Computed values

Task: estimate the anisotropic Eliashberg theory in r2SCAN result for Zr₂TaSi₂ (P4/mbm, no. 127).
Answer: superconducting temperature by anisotropic Eliashberg theory in r2SCAN 0.0 K